First-principles data

Task: estimate the MACE-MPA-0 (machine-learned potential) result for a phosphorus substitutional on oxygen (next to 3 Cd and 3 Mg) in CdMg2O3 [P-3m1] (sublattice concentration 1/12).
Answer: substitutional energy 5.62 eV

Task: estimate the GGA-PBE result for As substituting for O (6-fold site) in hexagonal La2O3 [P-3m1] (1 in 18).
Answer: substitutional energy 5.67 eV